Simulation summary

r2SCAN run on orthorhombic CuGa5LaPt (Imm2, orthorhombic) finished: C_abs/V of a small sphere in water (400–700 nm) = 13 μm²/μm³, C_abs/V of a small sphere in water (700–1350 nm) = 4.3 μm²/μm³
r2SCAN run on orthorhombic AgAu2Pd3 (Cmmm, orthorhombic) finished: C_abs/V of a small sphere in water (400–700 nm) = 20 μm²/μm³, C_abs/V of a small sphere in water (700–1350 nm) = 5.5 μm²/μm³
r2SCAN run on InGa (P21/m) finished: C_abs/V of a small sphere in water (400–700 nm) = 4.8 μm²/μm³, C_abs/V of a small sphere in water (700–1350 nm) = 1.5 μm²/μm³
r2SCAN run on hexagonal Hg5Ra (P6/mmm, hexagonal) finished: C_abs/V of a small sphere in water (400–700 nm) = 19 μm²/μm³, C_abs/V of a small sphere in water (700–1350 nm) = 8.3 μm²/μm³
r2SCAN run on hexagonal AsAuC2V4 (P-6m2, hexagonal) finished: C_abs/V of a small sphere in water (400–700 nm) = 17 μm²/μm³, C_abs/V of a small sphere in water (700–1350 nm) = 4.2 μm²/μm³
r²SCAN+rVV10 run on CuAuTe2 (C2/m) finished: C_abs/V of a small sphere in water (400–700 nm) = 20 μm²/μm³, C_abs/V of a small sphere in water (700–1350 nm) = 4.6 μm²/μm³
r2SCAN run on tetragonal AgP2Y (P4/nmm, tetragonal) finished: C_abs/V of a small sphere in water (400–700 nm) = 17 μm²/μm³, C_abs/V of a small sphere in water (700–1350 nm) = 7.5 μm²/μm³
r²SCAN+rVV10 run on monoclinic PdRhSr6 (C2/m, monoclinic) finished: C_abs/V of a small sphere in water (400–700 nm) = 44 μm²/μm³, C_abs/V of a small sphere in water (700–1350 nm) = 8.3 μm²/μm³
r2SCAN run on monoclinic AsLa2Pd6 (C2/m, monoclinic) finished: C_abs/V of a small sphere in water (400–700 nm) = 16 μm²/μm³, C_abs/V of a small sphere in water (700–1350 nm) = 5.7 μm²/μm³
r2SCAN run on cubic CGa2NiTi3 (Fd-3m, cubic) finished: C_abs/V of a small sphere in water (400–700 nm) = 15 μm²/μm³, C_abs/V of a small sphere in water (700–1350 nm) = 4.9 μm²/μm³
r2SCAN run on trigonal NScZr (P3m1, trigonal) finished: C_abs/V of a small sphere in water (400–700 nm) = 20 μm²/μm³, C_abs/V of a small sphere in water (700–1350 nm) = 6.5 μm²/μm³
r²SCAN+rVV10 run on orthorhombic Bi3Ca3Pd2 (Cmcm, orthorhombic) finished: C_abs/V of a small sphere in water (400–700 nm) = 15 μm²/μm³, C_abs/V of a small sphere in water (700–1350 nm) = 6.3 μm²/μm³
r2SCAN run on cubic PRh6Sc2 (Fm-3m, cubic) finished: C_abs/V of a small sphere in water (400–700 nm) = 12 μm²/μm³, C_abs/V of a small sphere in water (700–1350 nm) = 4.7 μm²/μm³
r2SCAN run on orthorhombic Au5Sc6Zn (Cmmm, orthorhombic) finished: C_abs/V of a small sphere in water (400–700 nm) = 24 μm²/μm³, C_abs/V of a small sphere in water (700–1350 nm) = 9.2 μm²/μm³
r2SCAN run on orthorhombic Rh2RuSc3Si3 (Amm2, orthorhombic) finished: C_abs/V of a small sphere in water (400–700 nm) = 15 μm²/μm³, C_abs/V of a small sphere in water (700–1350 nm) = 4.0 μm²/μm³
r2SCAN run on tetragonal AlBaSn3 (I4mm, tetragonal) finished: C_abs/V of a small sphere in water (400–700 nm) = 11 μm²/μm³, C_abs/V of a small sphere in water (700–1350 nm) = 4.4 μm²/μm³
r2SCAN run on cubic AcCaZn2 (Fm-3m, cubic) finished: C_abs/V of a small sphere in water (400–700 nm) = 18 μm²/μm³, C_abs/V of a small sphere in water (700–1350 nm) = 6.1 μm²/μm³
r2SCAN run on monoclinic HfNb8 (C2/m, monoclinic) finished: C_abs/V of a small sphere in water (400–700 nm) = 14 μm²/μm³, C_abs/V of a small sphere in water (700–1350 nm) = 3.7 μm²/μm³
r2SCAN run on LaAgAs2 (Fmm2) finished: C_abs/V of a small sphere in water (400–700 nm) = 9.7 μm²/μm³, C_abs/V of a small sphere in water (700–1350 nm) = 4.7 μm²/μm³
r2SCAN run on tetragonal InPd4Y5 (P4/mmm, tetragonal) finished: C_abs/V of a small sphere in water (400–700 nm) = 26 μm²/μm³, C_abs/V of a small sphere in water (700–1350 nm) = 8.0 μm²/μm³
r2SCAN run on tetragonal CoFeTi4 (P4/mmm, tetragonal) finished: C_abs/V of a small sphere in water (400–700 nm) = 11 μm²/μm³, C_abs/V of a small sphere in water (700–1350 nm) = 4.3 μm²/μm³
r2SCAN run on tetragonal Ir4Sc3Zn (P4/mmm, tetragonal) finished: C_abs/V of a small sphere in water (400–700 nm) = 19 μm²/μm³, C_abs/V of a small sphere in water (700–1350 nm) = 4.7 μm²/μm³
r2SCAN run on tetragonal Co2Nb2Pt (P4/mbm, tetragonal) finished: C_abs/V of a small sphere in water (400–700 nm) = 7.6 μm²/μm³, C_abs/V of a small sphere in water (700–1350 nm) = 3.6 μm²/μm³
r²SCAN+rVV10 run on tetragonal Ag2BeSnTe4 (I-42m, tetragonal) finished: C_abs/V of a small sphere in water (400–700 nm) = 5.8 μm²/μm³, C_abs/V of a small sphere in water (700–1350 nm) = 2.6 μm²/μm³
r2SCAN run on monoclinic Ag3CaPd (P21/m, monoclinic) finished: C_abs/V of a small sphere in water (400–700 nm) = 35 μm²/μm³, C_abs/V of a small sphere in water (700–1350 nm) = 4.3 μm²/μm³
r2SCAN run on tetragonal In2NbTi3 (P4/mmm, tetragonal) finished: C_abs/V of a small sphere in water (400–700 nm) = 13 μm²/μm³, C_abs/V of a small sphere in water (700–1350 nm) = 4.4 μm²/μm³
r²SCAN+rVV10 run on orthorhombic Bi4Sc3Zr (Cmmm, orthorhombic) finished: C_abs/V of a small sphere in water (400–700 nm) = 11 μm²/μm³, C_abs/V of a small sphere in water (700–1350 nm) = 5.0 μm²/μm³
r2SCAN run on CaMg4Ga (Pmma) finished: C_abs/V of a small sphere in water (400–700 nm) = 11 μm²/μm³, C_abs/V of a small sphere in water (700–1350 nm) = 2.9 μm²/μm³
r2SCAN run on monoclinic CuPdSe (C2/m, monoclinic) finished: C_abs/V of a small sphere in water (400–700 nm) = 21 μm²/μm³, C_abs/V of a small sphere in water (700–1350 nm) = 8.2 μm²/μm³
r2SCAN run on Ca5ScZn6 (Cmmm) finished: C_abs/V of a small sphere in water (400–700 nm) = 27 μm²/μm³, C_abs/V of a small sphere in water (700–1350 nm) = 7.8 μm²/μm³
r²SCAN+rVV10 run on PtAu2Bi4 (Cmmm) finished: C_abs/V of a small sphere in water (400–700 nm) = 16 μm²/μm³, C_abs/V of a small sphere in water (700–1350 nm) = 4.8 μm²/μm³
r2SCAN run on cubic InPtY4 (F-43m, cubic) finished: C_abs/V of a small sphere in water (400–700 nm) = 18 μm²/μm³, C_abs/V of a small sphere in water (700–1350 nm) = 5.7 μm²/μm³